First-principles data

Within vdW-DF-C09, a neutral fluorine monovacancy (site 3 of 3) in a sheet of HfSn$_{2}$F$_{8}$ (33 atoms per supercell) (remark: doubtful) is found to have an electron affinity of 3.3 eV.